Calculated properties

Mn(EtCp)2 adsorbed on bare Cu(111), coverage 0.67 per nm², intact
functional: rev-vdW-DF2
remark: the same calculation in r2SCAN+rVV10 missed its lab check
adsorption energy (negative if bound): -1.02 eV

gas-phase reaction Co(CO)3(NO) → Co(CO)2(NO) + CO
functional: PBE0-D3(BJ)
remark: this method missed its lab check; the functionals disagree widely
bond-breaking enthalpy at 298 K: 143.3 kJ mol⁻¹
entropy change of the reaction at 298 K and 1 bar: 167 J/(mol K)